TlSbSe2 (C2/c) by hybrid DFT (HSE06) → calculated bandgap energy 1.01 eV [experimental value: TlSbSe2 (monoclinic, P21): band gap 0.82 eV (single crystal)]
IrCoSb6 (C2/m) by hybrid DFT (HSE06) → calculated bandgap energy 0.46 eV